Q: What does ωB97M-V//r²SCAN+rVV10 give for B2H6/β-Si3N4(0001) with 6.0 OH and 6.0 NH per nm² (molecularly adsorbed at 0.67 per nm²) (remark: not checked against measurements; the surface is metastable, as it has a lower form)?
A: The adsorption energy (negative if bound) is -0.33 eV.